## wurtzite GaN (space group P63mc), Sn on Ga's site next to interstitial F, charge 0, Cs symmetry
PBEsol at r2SCAN's lattice results
interatomic distance d_F–Ga from the defect F, averaged over 2 adjacent Ga atoms: 2.018 Å